DFT results

At the PBE+D3(BJ) level, a sheet of SnSSe [Cm] (2 layers) shows an avg. NN distance rNN of 2.623 angstrom, a thickness between the outermost atoms of 9.212 angstrom and a mean interlayer distance of 5.937 angstrom.
At the DFT-LDA level, the (110) surface plane of Ti2Ag [No. 139] (16.1-Å-thick slab) shows an avg. NN distance rNN of 2.742 angstrom, a slab thickness between the outermost nuclei of 13.95 angstrom and a shortest interatomic distance d_min of 2.673 angstrom.
According to GGA-PBEsol, the (010) surface of Cd3HgTe4 [Cm] (11.5 Å film) has an avg. NN distance rNN of 2.778 angstrom, a slab thickness between the outermost nuclei of 9.617 angstrom and a shortest interatomic distance d_min of 2.741 angstrom.
According to GGA-PBEsol, the (10-10) surface of Pd2Si [P-62m] (5.6 Å film) has an avg. NN distance rNN of 2.388 angstrom, a slab thickness between the outermost nuclei of 4.158 angstrom and a shortest interatomic distance d_min of 2.376 angstrom.
According to GGA-PBEsol, the (010) surface plane of W2Si3Ge [No. 38] (9.1-Å-thick slab) has an avg. NN distance rNN of 2.531 angstrom, a slab thickness between the outermost nuclei of 7.358 angstrom and a shortest interatomic distance d_min of 2.492 angstrom.
According to GGA-PBE, the (10-10) surface plane of delafossite CuRhO2 (4.5-Å-thick slab) has an avg. NN distance rNN of 1.858 angstrom, a slab thickness between the outermost nuclei of 3.231 angstrom and a shortest interatomic distance d_min of 1.770 angstrom.
At the GGA-PBEsol level, the (10-10) surface plane of Fe2P-type BaCl2 (20.7-Å-thick slab) shows an avg. NN distance rNN of 3.060 angstrom, a slab thickness between the outermost nuclei of 19.54 angstrom and a shortest interatomic distance d_min of 2.935 angstrom.
According to r²SCAN, the (001) surface plane of scheelite SrWO4 [No. 88] (5.9-Å-thick slab) has an avg. NN distance rNN of 1.911 angstrom, a slab thickness between the outermost nuclei of 4.761 angstrom and a shortest interatomic distance d_min of 1.771 angstrom.
At the GGA-PBEsol level, a (0001) film of Ru (about 8 Å thick, with Ir for the outermost Ru) shows an avg. NN distance rNN of 2.613 angstrom, a thickness between the outermost atoms of 6.332 angstrom and a distance from a substituted site to the nearest host atom in the film of 2.636 angstrom.
According to GGA-PBEsol, the (100) surface of SrZrO3 [Pnma] (8.7 Å film) has an avg. NN distance rNN of 2.112 angstrom, a slab thickness between the outermost nuclei of 7.618 angstrom and a shortest interatomic distance d_min of 1.924 angstrom.
At the GGA-PBEsol level, a (110) film of InN (about 8 Å thick, with Sc for the outermost In) shows an avg. NN distance rNN of 2.187 angstrom, a thickness between the outermost atoms of 6.452 angstrom and a distance from a substituted site to the nearest host atom in the film of 2.107 angstrom.
According to GGA-PBEsol, the (111) surface plane of NiAg3 [No. 221] (9.0-Å-thick slab) has an avg. NN distance rNN of 2.698 angstrom, a slab thickness between the outermost nuclei of 6.832 angstrom and a shortest interatomic distance d_min of 2.648 angstrom.
At the GGA-PBEsol level, the (11-20) surface plane of TiNbCN [No. 160] (4.6-Å-thick slab) shows an avg. NN distance rNN of 2.077 angstrom, a slab thickness between the outermost nuclei of 3.166 angstrom and a shortest interatomic distance d_min of 2.013 angstrom.
According to GGA-PBEsol, the (11-20) surface plane of BeZnS2 [No. 160] (5.4-Å-thick slab) has an avg. NN distance rNN of 2.098 angstrom, a slab thickness between the outermost nuclei of 4.035 angstrom and a shortest interatomic distance d_min of 2.020 angstrom.
At the GGA-PBE level, the (11-20) surface plane of B2NP [No. 156] (8.7-Å-thick slab) shows an avg. NN distance rNN of 1.632 angstrom, a slab thickness between the outermost nuclei of 8.059 angstrom and a shortest interatomic distance d_min of 1.448 angstrom.
According to GGA-PBE, the (11-20) surface plane of delta-WN [No. 187] (10.0-Å-thick slab) has an avg. NN distance rNN of 2.151 angstrom, a slab thickness between the outermost nuclei of 8.460 angstrom and a shortest interatomic distance d_min of 2.106 angstrom.